DFT results

## orthorhombic Au3MnB (Pmmn)
r²SCAN results
ΔH_f: -0.15 eV atom⁻¹

## monoclinic AuIO4 (C2/c)
GGA-PBE results
ΔH_f: -0.10 eV atom⁻¹

## V2PtN (P63/mmc)
r²SCAN results
ΔH_f: -0.94 eV atom⁻¹

## cubic AuBiCs2F6 (Fm-3m)
r²SCAN+rVV10 results
ΔH_f: -2.31 eV atom⁻¹

## cubic CoBa2F6 (Fm-3m)
r²SCAN results
ΔH_f: -3.48 eV atom⁻¹

## trigonal HgPtCs2 (P-3m1)
r²SCAN results
ΔH_f: -0.25 eV atom⁻¹

## monoclinic CaP4O11 (P21/c)
r²SCAN+rVV10 results
ΔH_f: -2.50 eV atom⁻¹

## rhombohedral Pd3Ca5Sb2 (R-3m)
r²SCAN+rVV10 results
ΔH_f: -0.81 eV atom⁻¹

## Zn2AuGaO4 (R3m)
r²SCAN results
ΔH_f: -1.46 eV atom⁻¹

## orthorhombic CoRb2O3 (Cmcm)
GGA-PBE results
ΔH_f: -1.25 eV atom⁻¹

## triclinic Fe2Rb3O6 (P1)
r²SCAN+U results
ΔH_f: -1.45 eV atom⁻¹

## PbBeF4 (P3221)
GGA-PBE results
ΔH_f: -2.83 eV atom⁻¹

## monoclinic H6O10CaS2 (C2)
r²SCAN+rVV10 results
ΔH_f: -1.50 eV atom⁻¹

## hexagonal MnLu6Sb2 (P-62m)
r²SCAN results
ΔH_f: -0.61 eV atom⁻¹

## MnCr2O6 (P-1)
r²SCAN+U results
ΔH_f: -1.98 eV atom⁻¹

## ScNiGe (P63/mmc)
r²SCAN results
ΔH_f: -0.78 eV atom⁻¹